Computed values

Compound & Space group & Theory & Result & measured \\
\hline
tetragonal CaMgSn2Te4 & No. 99 & r2SCAN+rVV10 & density 5.49 g/cm³; energy above competing phases 47 meV/atom; cohesive energy 3.46 eV/atom & - \\
hexagonal AlB2 & No. 191 & DFT (r2SCAN) & density 3.19 g/cm³; energy above competing phases 19 meV/atom; cohesive energy 5.36 eV/atom; states at Fermi level 0.12 per eV per atom & density 3.19 g/cm³ (298 K) \\
(NO)(SO2)(BF4) & P1 & rev-vdW-DF2 & density 1.98 g/cm³; energy above competing phases 90 meV/atom & - \\
rhombohedral MgSb2Te2Se2 & No. 166 & r2SCAN+rVV10 & density 5.72 g/cm³; energy above competing phases 39 meV/atom; cohesive energy 3.05 eV/atom & - \\
tetragonal Co5Si9P & No. 82 & DFT (r2SCAN) & density 5.15 g/cm³; energy above competing phases 13 meV/atom; cohesive energy 5.00 eV/atom; states at Fermi level 0.27 per eV per atom & - \\
monoclinic Al2Ti2GeO9 & No. 15 & DFT (r2SCAN) & density 4.54 g/cm³; energy above competing phases 40 meV/atom; cohesive energy 6.23 eV/atom & - \\
hexagonal Ta2CN & No. 187 & DFT (r2SCAN) & density 14.52 g/cm³; energy above competing phases 199 meV/atom; cohesive energy 7.86 eV/atom; states at Fermi level 0.49 per eV per atom & - \\
tetragonal BiMgGaS4 & No. 126 & r2SCAN+rVV10 & density 4.52 g/cm³; energy above competing phases 97 meV/atom; cohesive energy 3.67 eV/atom & - \\
trigonal CdHfN2 & No. 156 & DFT (r2SCAN) & density 9.71 g/cm³; energy above competing phases 129 meV/atom; cohesive energy 5.22 eV/atom & - \\
hexagonal TlSbO3 & No. 182 & r2SCAN+rVV10 & density 7.22 g/cm³; energy above competing phases -82 meV/atom; cohesive energy 4.17 eV/atom & - \\
orthorhombic MgPt3O6 & No. 65 & DFT (r2SCAN) & density 10.46 g/cm³; energy above competing phases -42 meV/atom; cohesive energy 4.71 eV/atom & - \\
rhombohedral ReOs3Si4 & No. 146 & DFT (r2SCAN) & density 13.44 g/cm³; energy above competing phases 42 meV/atom; cohesive energy 6.67 eV/atom; states at Fermi level 0.45 per eV per atom & - \\
trigonal Sr3CuVN3 & No. 147 & hybrid DFT (HSE06) & density 4.19 g/cm³; energy above competing phases 149 meV/atom & - \\
trigonal Na2SnNb3O9 & No. 158 & DFT (r2SCAN) & density 5.21 g/cm³; energy above competing phases 84 meV/atom; cohesive energy 5.87 eV/atom; states at Fermi level 0.21 per eV per atom & - \\
monoclinic Ag4Pd4Au2Po4Te7 & No. 12 & r2SCAN+rVV10 & density 9.71 g/cm³; energy above competing phases 97 meV/atom; cohesive energy 3.23 eV/atom; states at Fermi level 0.55 per eV per atom & - \\
trigonal HfNb6Mo5 & No. 156 & DFT (r2SCAN) & density 9.83 g/cm³; energy above competing phases 41 meV/atom; states at Fermi level 0.99 per eV per atom & - \\